An atomically thin sheet of In₄Se₃S (Pm) (1-layer) was studied in HSE06+D3, where its calculated E_gap equals 2.4 eV.
A (010)-oriented film of Al₂Cu (≈8-Å-thick layer, film plane {110} in the underlying cubic frame, outermost Cu exchanged for Ni) was studied in HISS+SOC, where its calculated E_gap equals 0.0 eV.
Within v2-sregTM, BaCaZn (P4/nmm) is found to have a calculated E_gap of 0.0 eV.
The (100) face of Co₂Ni₈Zn (C2/m) (thickness t = 12.2 Å) was studied in HSE06, where its calculated E_gap equals 0.0 eV.
The (010) face of URuB₄ (Cmmm) (thickness t = 4.7 Å) was studied in r2SCAN, where its calculated E_gap equals 0.0 eV.
Within HSE06, the (10-10) face of PdNi₅ (P-3m1) (thickness t = 11.0 Å) is found to have a calculated E_gap of 0.0 eV.
The (100) face of Ta₆WMo (I4/mmm) (thickness t = 4.6 Å) was studied in HSE06, where its calculated E_gap equals 0.0 eV.
GaIn₂N₃ (Imm2) was studied in HSE06, where its calculated E_gap equals 1.1 eV.